Computed values

PBEsol gives D022 TiAl3 (space group I4/mmm) a basal-plane ρ<sub>e</sub>-ph at 300 K of 9.653 uOhm cm, a 300 K lattice-scattering resistivity along c of 10.46 uOhm cm, an electron-phonon coupling strength λ of 0.160 and a 300 K electron mean free path of 15.42 nm. In the lab, TiAl3 (I4/mmm) shows a resistivity of 20 μΩ cm (film, approximate value).

r²SCAN gives Ag (space group Fm-3m) ((001) in-plane biaxial strain of -3%, no out-of-plane cell relaxation) a basal-plane ρ<sub>e</sub>-ph at 300 K of 1.387 uOhm cm, a 300 K lattice-scattering resistivity along c of 1.393 uOhm cm, an electron-phonon coupling strength λ of 0.112 and a 300 K electron mean free path of 61.27 nm. When unstrained Ag (Fm-3m) is measured, the resistivity is 1.6 μΩ cm (300 K) and the electron–phonon coupling constant is 0.1 (point-contact (transport-like) lambda, free-electron model, point-contact spectroscopy). When unstrained Ag (cubic, Fm-3m) is measured, the resistivity is 1.59 μΩ cm (293 K).